{"compound": "ruthenium-doped 2H-WS₂ (P63/mmc) at a doping level of 7.7×10²⁰ atoms/cm³ (4.17% W-site substitution)", "system": "bulk layered crystal, periodic neutral dopants, undoped r2SCAN+rVV10 lattice, site symmetry mm2, no SOC", "method": "r2SCAN on r2SCAN+rVV10 geometries", "remark": "not checked against measurements; another form is close in energy, and other methods may prefer it", "E_c(0.25 of K→H) − E_CBM in the undoped host [eV]": 0.169, "shift on doping of the conduction valley located 0.25 of the way from K to H relative to the conduction band minimum [eV]": -0.048}
{"compound": "bilayer of GaSe-type In2SeTe (Te-In-In-Se from the bottom) on GaSe-type In2SeTe (Se-In-In-Te from the bottom) with its upper layer shifted 5/6 of the cell's long diagonal from AbbA AccA stacking", "system": "sites lettered from the bottom, anions in capitals, AbbA BaaB is at 1/3", "method": "r2SCAN+rVV10", "remark": "not checked against measurements", "relative energy with respect to AbbA BaaB stacking [meV per unit cell]": 59.86, "interlayer separation measured between the facing planes of atoms [Å]": 3.883}